Va_{O}–Ti_{Hf} in monoclinic HfO2 (space group P2_1/c, No. 14) (on the O site with 3 Hf neighbours at a mean 2.08 Å, net spin 0 μB at charge +2 and 1 μB at charge +1) was studied in HSE06 (remark: the host also self-traps holes; such energies were too low in their lab check), where its vertical emission energy if radiative (hole capture at charge +1) equals 2.05 eV and its vertical photoionization energy (hole release from charge +2) equals 4.13 eV.